DFT results

compound  space group  case  method  remark  result
monoclinic C2P2O6Te2  C2/c  pressure: 6 GPa  HSE06+D3(BJ)  -  density of states within about 0.4 eV of the Fermi energy 0.085 states/eV per atom
monoclinic Bi3Ba2Au8Sb  Pm  -  r2SCAN  -  density of states within about 0.4 eV of the Fermi energy 0.276 states/eV per atom
rhombohedral In4Al3P5Bi2  R3m  -  r2SCAN  -  density of states within about 0.4 eV of the Fermi energy 0.292 states/eV per atom
W3MoN4  Fmm2  -  MS-PBEl  -  density of states within about 0.4 eV of the Fermi energy 0.510 states/eV per atom
monoclinic PtSn2NbTe7Se  Pm  -  HSE06  -  density of states within about 0.4 eV of the Fermi energy 0.342 states/eV per atom
orthorhombic CdCu2GeS2Te2  Ama2  -  PBEsol  -  density of states within about 0.4 eV of the Fermi energy 0.161 states/eV per atom; relative energy E_rel (reference: Fmm2 ordering) 24.05 meV atom⁻¹
Cr2MoAu12  I4/m  -  PBEsol+SOC  -  density of states within about 0.4 eV of the Fermi energy 0.619 states/eV per atom; largest on-site spin moment 3.437 Bohr magnetons; highest atom-resolved orbital moment m_L in absolute value 0.070 Bohr magnetons
ScMn3Au12  P4/mmm  -  rMS-RPBEl  not the ground state  density of states within about 0.4 eV of the Fermi energy 0.465 states/eV per atom; spin polarization P close to the Fermi level -26.20 %; largest on-site spin moment 4.277 Bohr magnetons
monoclinic In5Te6  C2/m  -  v2-sregTM  -  density of states within about 0.4 eV of the Fermi energy 0.312 states/eV per atom
Ni8Al2P  Immm  +2.4% uniaxial strain along [100], other dimensions held  PBEsol  -  density of states within about 0.4 eV of the Fermi energy 0.766 states/eV per atom; total energy per atom referenced to zero strain 6.404 meV atom⁻¹; axial stress under uniaxial loading (tensile positive) 7.704 GPa
tetragonal Ni2La3N6  I4/mmm  pressure: 6 GPa  MS-B86bl  doubtful: the average over energy may be far from the value at the Fermi level itself, and can even change the other way  density of states within about 0.4 eV of the Fermi energy 0.503 states/eV per atom
CoRh3Bi4P4  P1  -  MGGAC  doubtful: the average over energy may be far from the value at the Fermi level itself, and can even change the other way  density of states within about 0.4 eV of the Fermi energy 0.194 states/eV per atom
monoclinic Nb2La5O12  C2/m  ε_[100] = +2.25%, uniaxial  r2SCAN  -  density of states within about 0.4 eV of the Fermi energy 0.103 states/eV per atom; total energy per atom referenced to zero strain 3.934 meV atom⁻¹; axial stress under uniaxial loading (tensile positive) 3.721 GPa
monoclinic Ge6Si5C3  Cm  pressure: 6 GPa  BEEF-vdW  -  density of states within about 0.4 eV of the Fermi energy 0.064 states/eV per atom
orthorhombic CrMo2WC4  Imm2  ordered, space group Imm2, 44% unlike pairs  SCAN+rVV10  -  density of states within about 0.4 eV of the Fermi energy 0.245 states/eV per atom
trigonal MoW5N6  P3m1  -  TASK  -  density of states within about 0.4 eV of the Fermi energy 0.616 states/eV per atom
tetragonal Pd9MnTa2  I4/mmm  ε_[100] = +2.4%, uniaxial  r2SCAN  not the ground state  density of states within about 0.4 eV of the Fermi energy 0.492 states/eV per atom; spin polarization P close to the Fermi level 7.17 %; largest on-site spin moment 4.434 Bohr magnetons; total energy per atom referenced to zero strain 6.148 meV atom⁻¹; axial stress under uniaxial loading (tensile positive) 5.139 GPa
monoclinic WVS4  C2/m  -  r2SCAN+D3(BJ)  -  density of states within about 0.4 eV of the Fermi energy 0.444 states/eV per atom
rhombohedral Pb3Ge12Si  R3m  -  PBEsol  -  density of states within about 0.4 eV of the Fermi energy 0.133 states/eV per atom
monoclinic Sn6S5  C2/m  ε_[001] = +0.8%, uniaxial  PBEsol  -  density of states within about 0.4 eV of the Fermi energy 0.303 states/eV per atom; total energy per atom referenced to zero strain 0.144 meV atom⁻¹; axial stress under uniaxial loading (tensile positive) 0.262 GPa
MoWPt4Si6  Pm  -3% biaxial strain in the (001) plane  LDA  -  density of states within about 0.4 eV of the Fermi energy 0.227 states/eV per atom
cubic Au3V  Pm-3m  ↑↑↓↓ spin order  PBEsol+SOC  -  density of states within about 0.4 eV of the Fermi energy 1.234 states/eV per atom; largest on-site spin moment 2.378 Bohr magnetons; highest atom-resolved orbital moment m_L in absolute value 0.021 Bohr magnetons; energy relative to the ferromagnetically initialized solution 144.4 meV per V atom
rhombohedral MnIn3Co2S8  R-3m  -  PBEsol  -  density of states within about 0.4 eV of the Fermi energy 0.623 states/eV per atom; spin polarization P close to the Fermi level -49.56 %; largest on-site spin moment 2.608 Bohr magnetons
orthorhombic RhW5Ti6  Immm  -  HSE06  -  density of states within about 0.4 eV of the Fermi energy 0.957 states/eV per atom